First-principles data

rev-vdW-DF2 run on the reaction Ir(C2H4)2(acac)* → Ir(C2H4)2* + acac* on Ir(211) precovered with 4.4 Al per nm², 1.82 nm² cell, acac: acetylacetonate (remark: this method missed its lab check on clean surfaces' barriers; an adsorbed state may be short-lived; the barrier may be far too high, as the path may not begin at the reactant's lowest pose; no saddle was found on the path) finished: forward barrier on the proposed reaction coordinate, measured from the adsorbed reactant = 0.51 eV
HSE06 run on an O vacancy near the interface of SiO2 on the polar faces of Al0.25Ga0.75N, 2.6 Å into the amorphous SiO2 from interface 1, the metal face, (0001), of Al0.25Ga0.75N against SiO2, at a site bonded to 2 Si (remark: one site in one model; a metastable level; this method missed its lab check) finished: vertical trap level above EV of Al₀.₂₅Ga₀.₇₅N, charge state +1 → 0 = 2.80 eV, energy gained by relaxing the defect in charge state 0 from the geometry of charge state +1 = 1.93 eV, vertical trap level above EV of Al₀.₂₅Ga₀.₇₅N, charge state 0 → +1 = -0.27 eV, energy gained by relaxing the defect in charge state +1 from the geometry of charge state 0 = 1.15 eV, configuration coordinate displacement ΔQ for the +1/0 transition = 3.3 amu^½ Å
rev-vdW-DF2 run on Sn on B's site beside O on N's site in free-standing monolayer h-BN (remark: depends on the cell's size; not checked against measurements) finished: pair binding energy (isolated defects minus complex) for neutral defects = 5.11 eV
r²SCAN ΔSCF on r²SCAN+rVV10 geometries run on hydroxylated α-cristobalite SiO₂(101) (single silanols, 4.9 OH/nm²), C atom (in a molecule with no bond to the surface; bonded to 3 H and C; one of 3 alike) of intact adsorbed B(OEt)3, surface concentration Γ = 0.61 nm⁻² (remark: its lab check passed, but had no case like this) finished: BE(C 1s) relative to E_vac of the surface prior to adsorption (single-line experimental calibration) = 290.72 eV